- MnFe2Al [I4/mmm], V substituting for Fe, 1 in 16: DFT-PBEsol (remark: doubtful: the moment doesn't fit the electron count, so bands are partly filled on this k-mesh) total spin moment per cell 1.865 μ_B, maximum local spin moment 2.154 μ_B
- Sr6RhGa2 [P31m], neutral strontium vacancy (12-fold site), 27 atoms per supercell: DFT-r2SCAN mean density of states in a window of roughly ±0.4 eV centred on EF 0.661 states/eV per atom
- LaIrH6 [R-3m], lanthanum-site scandium, 1 out of 4: DFT-PBEsol a-axis lattice constant 4.589 Å, unit-cell parameter c 11.58 Å, ⟨d⟩ from the doped site to its 12 NNs 2.441 Å, relative change in volume per atom -2.420 %
- W2CoPt [I4/mmm], (1 0 0) slab, film thickness 3.8 Å: DFT-HSE06 mean density of states in a window of roughly ±0.2 eV centred on EF 0.729 states/eV per atom
- Pt3Pd13 [Amm2]: r2SCAN+D3(BJ) mean density of states in a window of roughly ±0.4 eV centred on EF 1.611 states/eV per atom
- Ga7AsSb6 [Imm2], antimony-site tellurium (site 3 of 3), 1 out of 12: DFT-r2SCAN (remark: doubtful) energy of substitution 0.39 eV
- BeHg2ZnSeTe3 [Pm]: PET-MAD-S 1.6 (machine-learned potential) formation energy per atom -0.39 eV/atom
- L21 Co2FeSi, iron-site tin, 12.5% Sn doping: DFT-HSE06 mean density of states in a window of roughly ±0.4 eV centred on EF 0.116 states/eV per atom, spin polarization near the Fermi level 98.84 %, total spin moment per cell 44 μ_B, maximum local spin moment 3.320 μ_B